First-principles data

| Formula | Symmetry | System | Functional | E_vac − EF [eV] |
|---|---|---|---|---|
| ZrRh5Al4 | #123 | (110)-oriented surface, 8.4-Å-thick slab | DFT (PBEsol) | 4.6 |
| Mn3Si4 | #139 | (001)-oriented surface, 9.2-Å-thick slab | DFT (PBEsol) | 3.9 |
| FeIr3Ga2 | P4/mmm | (101) surface, 5.7 Å film | HSE06 hybrid DFT | 4.5 |
| ZrNiSi | Imm2 | (100) surface, 9.8 Å film | MS1 | 4.2 |
| InSn | #141 | (110)-oriented surface, 3.4-Å-thick slab | DFT-LDA | 4.2 |
| TaTi2Si3 | #10 | (100)-oriented surface, 11.2-Å-thick slab | HSE06 hybrid DFT | 3.4 |
| K2IrBr6 | C2/m | (001) surface, 17.8 Å film | TM | 5.8 |
| Ti2Al3 | #83 | (110)-oriented surface, 8.9-Å-thick slab | r2SCAN meta-GGA | 3.8 |
| Ni3Al2 | #43 | (100)-oriented surface, 4.2-Å-thick slab | DFT (PBEsol) | 4.8 |
| Au8Ag | #139 | (110)-oriented surface, 12.2-Å-thick slab | HSE06 hybrid DFT | 4.9 |
| CaIrSn | P4/nmm | (100) surface, 11.0 Å film | TASK | 3.0 |
| Ru3CoAl4 | I4/mmm | (100) surface, 8.3 Å film | r2SCAN meta-GGA | 4.8 |